Simulation summary

| formula | case | theory | remark | core-level N 1s binding-energy shift (relative to the perfect crystal) [eV] |
|---|---|---|---|---|
| 2H-AlN | Mg replacing Al paired with Ga replacing Al, charge -1, atom: N with 2 Al at 1.83 Å, 1 Ga at 1.91 Å and 1 Mg at 2.01 Å, 1.9 Å from the defect | PBEsol ΔSCF on r2SCAN geometries | such values missed their lab check | -1.03 |